Compound	Space group	Method	Result
LaLuO3	P21/m	PBE	lowest optical phonon at the zone centre (negative if imaginary) 75.88 cm⁻¹
trigonal AgGaO2	P3m1	MACE-MPA-0 (machine-learned potential)	lowest optical phonon at the zone centre (negative if imaginary) 13.58 cm⁻¹
tetragonal Cs5ClBr4	I4/m	PBEsol	lowest optical phonon at the zone centre (negative if imaginary) 32.46 cm⁻¹; mean electronic relative permittivity 2.625
Ni2GeSi	Pmm2	PBE	lowest optical phonon at the zone centre (negative if imaginary) 136.9 cm⁻¹
PdNiGeSi	Pmn21	PET-OMat-S (machine-learned potential)	lowest optical phonon at the zone centre (negative if imaginary) 94.71 cm⁻¹
orthorhombic CuNi3Sn2	Immm	MACE-MPA-0 (machine-learned potential)	lowest optical phonon at the zone centre (negative if imaginary) 80.66 cm⁻¹
monoclinic Pt2GeCO2	Pc	PBEsol	lowest optical phonon at the zone centre (negative if imaginary) 75.95 cm⁻¹
Sc4AlN5	I4/mmm	PBEsol	lowest optical phonon at the zone centre (negative if imaginary) 59.63 cm⁻¹
LiInTe2	P3m1	PET-OMat-S+D3(BJ) (machine-learned potential)	lowest optical phonon at the zone centre (negative if imaginary) 24.30 cm⁻¹
BiSbSTe2	R3m	PET-OMAD-S+D3(BJ) (machine-learned potential)	lowest optical phonon at the zone centre (negative if imaginary) 47.60 cm⁻¹
Zn2SiO4	Pbam	PBEsol	lowest optical phonon at the zone centre (negative if imaginary) 77.09 cm⁻¹
monoclinic CdIn2	C2/m	PBEsol	lowest optical phonon at the zone centre (negative if imaginary) 29.80 cm⁻¹
trigonal TiW3Al2C2	P3m1	PBEsol	lowest optical phonon at the zone centre (negative if imaginary) 65.16 cm⁻¹
monoclinic Nb2Mo3	C2/m	PBEsol	lowest optical phonon at the zone centre (negative if imaginary) 150.8 cm⁻¹
orthorhombic HfGeO4	Cmmm	LDA	lowest optical phonon at the zone centre (negative if imaginary) 122.6 cm⁻¹
orthorhombic Ti2CuAl	Pmmm	PBE	lowest optical phonon at the zone centre (negative if imaginary) 153.1 cm⁻¹